compound	space group	system	method	remark	formation enthalpy [eV]
W₃SnS₄Se₄	Pm, #6	V(Se)⁰ center (site 1 of 4), supercell size: 24 atoms, reference: pure elements	DFT-r2SCAN	doubtful: it includes the strain energy of another functional's geometry	0.7
V4AuSiC2	P-6m2	neutral C-on-Si antisite, 32-atom cell, from the pure elements	MACE-MPA-0 (machine-learned potential)	-	2.5
Sc₆O	P3̄1m, #162	V(O)⁰ center, supercell of 28 atoms, under scandium-rich conditions	PET-OMat-S (machine-learned potential)	-	0.0
Sr₂AuSb	P4/mmm, #123	Au(Sr)⁰ center, supercell size: 32 atoms, reference: pure elements	r2SCAN+SOC	doubtful: it includes the strain energy of another functional's geometry	2.7